First-principles data

Mn$_{4}$Ni$_{5}$Pt in C2/m, No. 12 / DFT-r2SCAN / net magnetization 1.86 μB per atom
TaNbIr6 in P-6m2, +3% biaxial strain in the (0001) plane / DFT-PBEsol / atomic volume 15.3 Å^3/atom
Cd$_{5}$CrNi$_{2}$O$_{8}$ in P4/mmm, No. 123 / DFT-HSE06 / net magnetization 0.38 μB per atom
F$_{4}$LaLi in P4/mmm, No. 123 / DFT-HSE06 / theoretical lowest direct bandgap 9.107 eV
C6H21GaN3P in Cc / PET-OMAD-S+D3(BJ) (machine-learned potential) / lowest optical-branch frequency at the BZ center (negative for an imaginary mode) 24.38 cm-1
Ba2AlO3Br in P4/nmm / DFT-r2SCAN / compression modulus 40 GPa
Cl$_{5}$CuFr$_{2}$ in P4/mmm, No. 123 / MS2 (remark: doubtful: the average over energy may be far from the value at the Fermi level itself, and can even change the other way) / DOS within ~0.2 eV of E$_{F}$ 0.341 states/eV per atom
Xe (xenon) in Fm$\bar{3}$m, No. 225 / HLE17 (remark: doubtful: the result may owe much to the strain of another method's geometry) / electron band mass 0.52 m0
Ba$_{2}$FeO$_{6}$Ru in Fm$\bar{3}$m, No. 225, +1.5% uniaxial strain parallel to [111] / DFT-PBEsol / DOS within ~0.2 eV of E$_{F}$ 0.697 states/eV per atom / electron spin polarization in an energy window around E$_{F}$ 60.00 % / maximum site-projected spin moment 3.738 Bohr magnetons / E$_{strain}$ -2.943 meV per atom / tension-positive uniaxial stress 3.089 GPa
MnNi$_{5}$ in P$\bar{6}$2m, No. 189 / DFT-r2SCAN / net magnetization 1.15 μB per atom
CuMn$_{4}$Ti$_{5}$ in P4/mmm, No. 123 / DFT-r2SCAN / DOS within ~0.2 eV of E$_{F}$ 0.966 states/eV per atom
S$_{2}$Se$_{2}$SnZr in P3m1, No. 156, -1.2% equibiaxial strain in (0001) / PET-MAD-S 1.6+D3(BJ) (machine-learned potential) / E$_{strain}$ 3.083 meV per atom / ⟨σ$_{∥}$⟩ (tension positive) -1.760 GPa
FeInRuTa in F$\bar{4}$3m, No. 216, at the lattice parameters of TaRuFeAl / DFT-PBEsol / compression modulus 346 GPa
Au6Si2O7 in P2/c / r2SCAN+D4 / DOS within ~0.4 eV of E$_{F}$ 0.179 states/eV per atom
Bi$_{5}$La$_{6}$Sb in C2/m, No. 12, -0.75% uniaxial strain parallel to [100] / DFT-PBEsol / atomic volume 34.8 Å^3/atom
InRbTe in Cmcm, No. 63, at the lattice parameters of KInTe / DFT-PBEsol / DOS within ~0.2 eV of E$_{F}$ 0.059 states/eV per atom